DFT results

Within Boltzmann equation in PET-MAD, on a structure that the potential relaxed and DFT didn't, Al8BiP7 (F-43m) (temperature: 300) is found to have a share of the heat-carrying phonons' scattering that is by four-phonon collisions at 300 K by the Boltzmann equation in a learned potential of 9.9 %, a free path beyond which half of the heat is carried at 300 K by the Boltzmann equation in a learned potential of 86.4 nm, a lattice thermal conductivity along a at 300 K by the Boltzmann equation in a learned potential of 30.14 W/(m K), a lattice thermal conductivity along b at 300 K by the Boltzmann equation in a learned potential of 30.14 W/(m K) and a lattice thermal conductivity along c at 300 K by the Boltzmann equation in a learned potential of 30.14 W/(m K).
Within Boltzmann equation in PET-MAD, on a structure that the potential relaxed and DFT didn't, GaAl2P3 (Cc) (temperature: 300) is found to have a share of the heat-carrying phonons' scattering that is by four-phonon collisions at 300 K by the Boltzmann equation in a learned potential of 5.3 %, a free path beyond which half of the heat is carried at 300 K by the Boltzmann equation in a learned potential of 338.2 nm, a lattice thermal conductivity along a at 300 K by the Boltzmann equation in a learned potential of 35.55 W/(m K), a lattice thermal conductivity along b at 300 K by the Boltzmann equation in a learned potential of 28.96 W/(m K) and a lattice thermal conductivity along c at 300 K by the Boltzmann equation in a learned potential of 37.91 W/(m K).
Within Boltzmann equation in PET-MAD, on a structure that the potential relaxed and DFT didn't, CaCd4O5 (P-6m2) (temperature: 300) is found to have a share of the heat-carrying phonons' scattering that is by four-phonon collisions at 300 K by the Boltzmann equation in a learned potential of 7.7 %, a free path beyond which half of the heat is carried at 300 K by the Boltzmann equation in a learned potential of 60.6 nm, a lattice thermal conductivity along a at 300 K by the Boltzmann equation in a learned potential of 9.22 W/(m K), a lattice thermal conductivity along b at 300 K by the Boltzmann equation in a learned potential of 9.22 W/(m K) and a lattice thermal conductivity along c at 300 K by the Boltzmann equation in a learned potential of 15.72 W/(m K).
As measured, Bi2Te3 (rhombohedral, R-3m) has a thermal conductivity of 1.5 W/(m K) (in the basal plane, approximate value) and a thermal conductivity of 0.7 W/(m K) (along c, approximate value). bismuth(III) telluride (Bi2Te3) (R-3m) (temperature: 300) was studied in Boltzmann equation in PET-MAD, on a structure that the potential relaxed and DFT didn't, where its share of the heat-carrying phonons' scattering that is by four-phonon collisions at 300 K by the Boltzmann equation in a learned potential equals 9.4 %, its free path beyond which half of the heat is carried at 300 K by the Boltzmann equation in a learned potential equals 27.4 nm, its lattice thermal conductivity along a at 300 K by the Boltzmann equation in a learned potential equals 2.00 W/(m K), its lattice thermal conductivity along b at 300 K by the Boltzmann equation in a learned potential equals 2.00 W/(m K) and its lattice thermal conductivity along c at 300 K by the Boltzmann equation in a learned potential equals 0.51 W/(m K).